{"formula": "Pt2Si", "sg": "I4/mmm", "xc": "r2SCAN", "one-dimensional r.m.s. amplitude of vibration of platinum atoms at 0 K [Å]": 0.029, "one-dimensional r.m.s. amplitude of vibration of silicon atoms at 0 K [Å]": 0.046}
{"formula": "B2 AlRu", "xc": "r2SCAN", "one-dimensional r.m.s. amplitude of vibration of ruthenium atoms at 0 K [Å]": 0.033, "one-dimensional r.m.s. amplitude of vibration of aluminum atoms at 0 K [Å]": 0.048}
{"formula": "AlBaH5", "sg": "Pna21", "xc": "r2SCAN", "one-dimensional r.m.s. amplitude of vibration of barium atoms at 0 K [Å]": 0.042, "one-dimensional r.m.s. amplitude of vibration of aluminum atoms at 0 K [Å]": 0.055, "one-dimensional r.m.s. amplitude of vibration of hydrogen atoms at 0 K [Å]": 0.145}
{"formula": "orthorhombic NdCoO3", "sg": "Pnma", "xc": "r2SCAN+U", "one-dimensional r.m.s. amplitude of vibration of neodymium atoms at 0 K [Å]": 0.031, "one-dimensional r.m.s. amplitude of vibration of cobalt atoms at 0 K [Å]": 0.033, "one-dimensional r.m.s. amplitude of vibration of oxygen atoms at 0 K [Å]": 0.054}